First-principles data

MgNi3 (P63/mmc), (0001) surface, 8.2 Å film by SOGGA (remark: doubtful) → net moment 0.35 μB/atom
cubic Al2FeRu (No. 225) by PBEsol → net moment 0.29 μB/atom
TaTi2O6 (P42/mnm), (001) surface, 13.4 Å film by r2SCAN+D3(BJ)-ATM → net moment 0.11 μB/atom
orthorhombic Co3Ga2Mn (No. 65) by HSE06 (remark: doubtful: the cells may be in different spin or electronic states, so their differences needn't come from the stated change) → net moment 1.11 μB/atom